Crystal & Space group & Functional & Result \\
\hline
bismuth nickel telluride (BiNi2Te3) & R-3m, No. 166 & r2SCAN+rVV10 & first-neighbor distance r(Ni–Te) 2.53 Å; first-neighbor distance r(Bi–Ni) 2.68 Å \\
La6SbSe3S2 & C2/m, No. 12 & r2SCAN+rVV10 & mean imaginary dielectric constant ε₂ due to interband transitions at wavelengths of 800 to 2500 nm 9.9 \\
LaSc2 & P-3m1 & DFT-r2SCAN & width of the energy range where the principal components of Re ε differ in sign 0.00 eV; mean imaginary dielectric constant ε₂ due to interband transitions at wavelengths of 800 to 2500 nm 51 \\
Y2Pd3Pt3 & Pmmm & DFT-r2SCAN & interband contribution to ε2 at 3 eV 19; interband contribution to ε2 at 5 eV 10 \\